Calculated properties

amorphous ternary oxide containing gallium and zinc in a mole ratio of 1 to 1, O atom (bonded to 1 Ga and 3 Zn; 3.31 Å from the defect) at interstitial H (charge -1; as a hydroxyl; nearest metals Zn at 2.2 Å, Ga at 2.5 Å, Zn at 2.5 Å, Zn at 2.7 Å and Ga at 3.0 Å) by r²SCAN (remark: such values missed their lab check; a learned potential made the glass; metals trap two of the electrons) → ¹⁷O QCC (C_Q) -2.85 MHz, electric-field-gradient (EFG) asymmetry η 0.56
amorphous ternary oxide containing indium and gallium in a mole ratio of 1 to 2, O atom (bonded to 3 Ga; to 1 In and 2 Ga without the defect; 2.60 Å from the defect) at an O vacancy with two H 3.5 and 4.1 Å away (charge 0; as two H on metals; the missing O was bonded to 1 In and 2 Ga; the metals nearest to the vacant site are Ga at 2.0 Å, In at 2.0 Å, Ga at 2.3 Å, In at 3.0 Å and In at 3.5 Å) by HSE06 on r2SCAN geometries (remark: such values missed their lab check; a learned potential made the glass) → ¹⁷O QCC (C_Q) 4.59 MHz
glassy Ga2O3, O atom (bonded to 3 Ga; 2.99 Å from the defect) at interstitial H (charge +1; as a hydroxyl; nearest metals Ga at 2.3 Å, Ga at 2.3 Å, Ga at 2.5 Å, Ga at 2.5 Å and Ga at 3.1 Å) by LAK on r2SCAN geometries (remark: such values missed their lab check; a learned potential made the glass) → ¹⁷O QCC (C_Q) 6.96 MHz
amorphous In-Ga-Zn-O (In:Ga:Zn = 3:1:2), O atom (bonded to 2 In and 1 Ga; 3.22 Å from the defect) at an O vacancy holding two H (charge +2; as one H on metal and a hydroxyl; the missing O was bonded to 1 In and 2 Zn; nearest metals Zn at 1.9 Å, Zn at 2.0 Å, In at 2.1 Å, In at 3.3 Å and Ga at 3.4 Å) by LAK on r2SCAN geometries (remark: such values missed their lab check; a learned potential made the glass) → ¹⁷O QCC (C_Q) 4.39 MHz